Computed values

Cu4Se6SnZr in Cm; r2SCAN meta-GGA; density: 5.584 g/cm³; mean distance to the nearest neighbour: 2.435 Å; lattice constant a: 7.022 Å; lattice constant b: 11.95 Å; lattice constant c: 6.995 Å; β of the conventional cell: 108.0 °
ScIn3S6 in R32, R32 order with 38% unlike pairs; HSE06 hybrid DFT; density: 4.413 g/cm³; mean distance to the nearest neighbour: 2.557 Å; lattice constant a: 6.554 Å; lattice constant c: 35.31 Å
SeTeZr2 in P21/m; r2SCAN meta-GGA; density: 7.186 g/cm³; mean distance to the nearest neighbour: 2.774 Å
GeSi5Sn2 in Ima2; HSE06 hybrid DFT; density: 3.929 g/cm³; mean distance to the nearest neighbour: 2.434 Å; lattice constant a: 8.134 Å; lattice constant b: 8.146 Å; lattice constant c: 11.49 Å
CuPtZn4 in C2/m; r2SCAN meta-GGA; density: 10.62 g/cm³; mean distance to the nearest neighbour: 2.635 Å; lattice constant a: 8.567 Å; lattice constant b: 3.668 Å; lattice constant c: 5.465 Å; β of the conventional cell: 108.8 °
Ge2HgPd8 in C2/m; r2SCAN meta-GGA; density: 11.52 g/cm³; mean distance to the nearest neighbour: 2.504 Å; lattice constant a: 14.47 Å; lattice constant b: 3.979 Å; lattice constant c: 6.466 Å; β of the conventional cell: 112.0 °
AsTaO4 in P-4m2; r2SCAN meta-GGA; density: 7.999 g/cm³; mean distance to the nearest neighbour: 2.018 Å; lattice constant a: 3.513 Å; lattice constant c: 5.381 Å; mean distance from the As site to its 4 nearest neighbours: 2.075 Å
Hf3Rh in Cmcm; r2SCAN meta-GGA; density: 13.37 g/cm³; mean distance to the nearest neighbour: 2.770 Å; lattice constant a: 7.358 Å; lattice constant b: 10.08 Å; lattice constant c: 4.277 Å; mean distance from the Hf site to its 14 nearest neighbours: 3.188 Å
InB3N3P in Imm2; rev-vdW-DF2; density: 3.402 g/cm³; mean distance to the nearest neighbour: 1.578 Å; lattice constant a: 2.562 Å; lattice constant b: 10.01 Å; lattice constant c: 8.386 Å; mean distance from the In site to its first shell of neighbours: 2.193 Å
Sc4CP2 in I4/mmm; r2SCAN meta-GGA; density: 3.388 g/cm³; mean distance to the nearest neighbour: 2.323 Å; lattice constant a: 4.270 Å; lattice constant c: 13.64 Å; mean distance from the P site to its 9 nearest neighbours: 2.915 Å
HgMoO4 in I41/a; rVV10; density: 7.402 g/cm³; mean distance to the nearest neighbour: 1.914 Å; lattice constant a: 5.312 Å; lattice constant c: 11.46 Å; mean distance from the Hg site to its 4 nearest neighbours: 2.469 Å
CaHfN2 in P4/nmm; HSE06 hybrid DFT; density: 6.557 g/cm³; mean distance to the nearest neighbour: 2.109 Å; lattice constant a: 3.916 Å; lattice constant c: 8.143 Å; mean distance from the Hf site to its 5 nearest neighbours: 2.094 Å